Simulation summary

| crystal | symmetry | theory | incompressibility [GPa] |
|---|---|---|---|
| Hf3N | P6322 | r2SCAN+rVV10 | 167 |
| NO3Cl | P212121 | r2SCAN+D4 | 9 |
| Pb2O(SO4) | C2/m | r2SCAN | 45 |
| SrSc2S4 | Pnma | r2SCAN | 75 |